Computed values

## HfPt<sub>2</sub>Se<sub>6</sub> in C2/m
rev-vdW-DF2 results
electron band mass: 0.57 m_0